Calculated properties

Calculations on PtAl2 [Fm-3m, No. 225] (fluorite-type structure, at 2 GPa hydrostatic tension, shear on (001) along [110] with other stresses relaxed, stress and strain relative to the dilated state) with r2SCAN (remark: past the first instability in r2SCAN) yield a ΔH_strain at 35% shear strain of 266.7 meV atom⁻¹, a ΔH_strain at 38.5% shear strain of 323.1 meV atom⁻¹, a ΔH_strain at 42% shear strain of 385.4 meV atom⁻¹, a ΔH_strain at 43.8% shear strain of 417.5 meV atom⁻¹ and a ΔH_strain at 45.5% shear strain of 447.0 meV atom⁻¹.
With r2SCAN, we obtain for WC [P-6m2, No. 187] (WC structure, sheared on the (0001) plane in the [1-100] direction with 8 GPa superimposed hydrostatic pressure, other stresses relaxed, stress and strain measured from the pressurized state) a ΔH_strain at 1.4% shear strain of 2.1 meV atom⁻¹, a ΔH_strain at 3.5% shear strain of 13.1 meV atom⁻¹, a ΔH_strain at 7% shear strain of 51.6 meV atom⁻¹, a ΔH_strain at 10.5% shear strain of 113.2 meV atom⁻¹, a ΔH_strain at 12.2% shear strain of 150.9 meV atom⁻¹ and a ΔH_strain at 14% shear strain of 192.3 meV atom⁻¹.